DFT results

HgSnF8 (space group Cmmm) was studied in optB86b-vdW, where its calculated least direct gap equals 1.25 eV.
RbAgTiF₇ (space group P2₁, No. 4) was studied in r2SCAN+U, where its net magnetic moment equals 0.00 μB/atom.
AgPbF₈ (space group P1̄, No. 2) was studied in r²SCAN, where its volume equals 14.6 Å³/atom.
GeSi₂O₆ (space group Cm, No. 8) was studied in r²SCAN, where its calculated band gap equals 5.64 eV.